DFT results

When a sheet of Tl2ReBr6 (space group C2/m) (2 layers) is calculated with SCAN (remark: not the ground state), the magnetic moment is 0.3 μB per atom.
When RbNiInCl₆ (space group #149) is calculated with SOGGA, the magnetic moment is 0.2 μB per atom.